compound & symmetry & functional & remark & net spin moment [Bohr magnetons per atom] \\
\hline
Fe1 La2 O6 Sc1 & R-3 & DFT (PBE) & not the ground state & 0.5 \\